When amorphous 74.7SnO₂–14.9Al₂O₃–10.3MgO (mol%) is calculated with r²SCAN (remark: a learned potential made the glass), the static k value is 13.5.

We ran r²SCAN on amorphous 48.6ZnO–35.8SnO₂–12.7Ga₂O₃–2.9In₂O₃ (mol%) (remark: a learned potential made the glass) and found that its static k value is 14.4.

When amorphous Ge₃₁As₁₉Te₂₈Se₂₂ is calculated with r2SCAN+rVV10 (remark: a learned potential made the glass), the mass density is 4.963 g/cc, the modulus of elasticity is 22.5 GPa, the average coordination number is 2.82, the mean bond length ⟨d⟩ is 2.529 Å and the formation energy per atom (E_form) is -0.00910 eV per atom.

We ran r²SCAN on amorphous 50ZnO–30SiO₂–20WO₃ (mol%) (remark: a learned potential made the glass) and found that its static k value is 8.60.

We ran r2SCAN with HSE06's shift on amorphous As₂₅Se₇₅ (remark: a learned potential made the glass; this method failed a lab check: Tauc gap, between like materials) and found that its calculated Tauc band gap is 1.57 eV.

When amorphous Ge38In12Te50 is calculated with r2SCAN+rVV10 (remark: a learned potential made the glass), the mass density is 5.639 g/cc, the modulus of elasticity is 31.0 GPa, the average coordination number is 3.14, the mean bond length ⟨d⟩ is 2.758 Å and the formation energy per atom (E_form) is -0.0313 eV per atom.

When amorphous 66.7SiO₂–16.7B₂O₃–16.7P₂O₅ (mol%) is calculated with r²SCAN (remark: a learned potential made the glass), the static k value is 3.99.

We ran r2SCAN+rVV10 on amorphous 62SiO₂–31SrO–7Y₂O₃ (mol%) (remark: a learned potential made the glass) and found that its mass density is 3.439 g/cc, its modulus of elasticity is 67.2 GPa, its mean coordination of the cations is 5.11, its mean bond length ⟨d⟩ is 2.105 Å and its formation energy per atom (E_form) is -3.24 eV per atom.

We ran r2SCAN+rVV10 on amorphous Si73Ba27 oxide (remark: a learned potential made the glass) and found that its mass density is 3.343 g/cc, its modulus of elasticity is 54.6 GPa, its mean coordination of the cations is 4.92, its mean bond length ⟨d⟩ is 2.110 Å and its formation energy per atom (E_form) is -3.10 eV per atom.

We ran r²SCAN on amorphous 49.4SrO–23.5Ta₂O₅–27.2HfO₂ (mol%) (remark: a learned potential made the glass) and found that its static k value is 14.2.

We ran r2SCAN with HSE06's shift on amorphous Sb₃₆Ge₂₈Se₃₆ (remark: a learned potential made the glass) and found that its refractive index n at λ = 1550 nm is 4.418.

We ran r2SCAN+rVV10 on amorphous 38.9In₂O₃–34.7SnO₂–26.4ZrO₂ (mol%) (remark: a learned potential made the glass) and found that its mass density is 6.412 g/cc, its modulus of elasticity is 111 GPa, its mean coordination of the cations is 5.77, its mean bond length ⟨d⟩ is 2.125 Å and its formation energy per atom (E_form) is -2.15 eV per atom.

When amorphous Si₀.₆₅La₀.₃₅O₀.₄₈₂N₀.₈₉₅ is calculated with r²SCAN (remark: a learned potential made the glass), the static k value is 15.5.

We ran r²SCAN on amorphous 33.3Al₂O₃–49.3SrO–17.3SiO₂ (mol%) (remark: a learned potential made the glass) and found that its formation energy per atom (ΔE_f) is -3.178 eV per atom.

We ran r2SCAN with HSE06's shift on amorphous Ge₂₆Ga₁₁Te₆₃ (remark: a learned potential made the glass; this method failed a lab check: Tauc gap, between like materials) and found that its calculated Tauc band gap is 0.514 eV.

When amorphous 60SiO₂–40ZnO (mol%) is calculated with r2SCAN with HSE06's shift (remark: a learned potential made the glass), the refractive index n at λ = 633 nm is 1.594.

When amorphous 71HfO₂–25.8Al₂O₃–3.2Nb₂O₅ (mol%) is calculated with r2SCAN+rVV10 (remark: a learned potential made the glass), the mass density is 7.034 g/cc, the modulus of elasticity is 138 GPa, the mean coordination of the cations is 5.63, the mean bond length ⟨d⟩ is 2.004 Å and the formation energy per atom (E_form) is -3.48 eV per atom.

When amorphous Ge₂₉Si₁₈Se₅₃ is calculated with r²SCAN (remark: a learned potential made the glass), the static k value is 12.1.

When amorphous Ge₂₃Sb₈Se₄₉Te₂₀ is calculated with r2SCAN with HSE06's shift (remark: a learned potential made the glass; this method failed a lab check: Tauc gap, between like materials), the calculated Tauc band gap is 1.15 eV.

We ran r2SCAN+rVV10 on amorphous 51In₂O₃–32Ga₂O₃–17Al₂O₃ (mol%) (remark: a learned potential made the glass) and found that its mass density is 5.811 g/cc, its modulus of elasticity is 110 GPa, its mean coordination of the cations is 5.06, its mean bond length ⟨d⟩ is 2.023 Å and its formation energy per atom (E_form) is -2.09 eV per atom.

We ran r²SCAN on amorphous Si₄₀C₃₆H₂₄ (ρ = 2.502 g/cm³) (remark: a learned potential made the glass) and found that its static k value is 10.1.

We ran r2SCAN+rVV10 on amorphous B60Mg22Si18 oxide (remark: a learned potential made the glass) and found that its mass density is 2.197 g/cc, its modulus of elasticity is 46.5 GPa, its mean coordination of the cations is 3.60, its mean bond length ⟨d⟩ is 1.616 Å and its formation energy per atom (E_form) is -2.69 eV per atom.

We ran r2SCAN+rVV10 on amorphous 58ZrO₂–42HfO₂ (mol%) (remark: a learned potential made the glass) and found that its mass density is 7.185 g/cc, its modulus of elasticity is 141 GPa, its mean coordination of the cations is 6.55, its mean bond length ⟨d⟩ is 2.129 Å and its formation energy per atom (E_form) is -3.68 eV per atom.

We ran HSE06 on amorphous Ge₂₃S₄₉.₃Se₂₇.₇ (remark: a learned potential made the glass) and found that its calculated energy gap excluding band tails is 2.84 eV.

When amorphous Fe64Ni24P12 is calculated with r²SCAN (remark: a learned potential made the glass), the mass density is 7.611 g/cc, the average coordination number is 12.3, the mean bond length ⟨d⟩ is 2.543 Å and the formation energy per atom (E_form) is -0.0569 eV per atom.

When amorphous 62Ga₂O₃–38In₂O₃ (mol%) is calculated with r2SCAN with HSE06's shift (remark: a learned potential made the glass), the refractive index n at λ = 633 nm is 1.980.

When amorphous 26.6In₂O₃–45.6SnO₂–16.5ZnO–11.4HfO₂ (mol%) is calculated with r²SCAN (remark: a learned potential made the glass), the static k value is 15.1.

When amorphous 33.1La₂O₃–24.4Ta₂O₅–42.5HfO₂ (mol%) is calculated with r²SCAN (remark: a learned potential made the glass), the static k value is 20.6.

We ran r²SCAN on amorphous 63.6SnO₂–11In₂O₃–20.8SiO₂–4.6Al₂O₃ (mol%) (remark: a learned potential made the glass) and found that its static k value is 13.6.

When amorphous As₃₉Ge₁₁.₅Te₃₇.₁Se₁₂.₄ is calculated with a learned potential, the mass density is 4.952 g/cc, the number density of atoms is 31.49 atoms/nm³ and the average coordination number is 2.674.

We ran r²SCAN on amorphous Si62Al20B12P6 oxide (remark: a learned potential made the glass) and found that its static k value is 4.16.

We ran r2SCAN with HSE06's shift on amorphous Zr63Hf32La5 oxide (remark: a learned potential made the glass) and found that its calculated Tauc band gap is 5.23 eV and its refractive index n at λ = 633 nm is 2.145.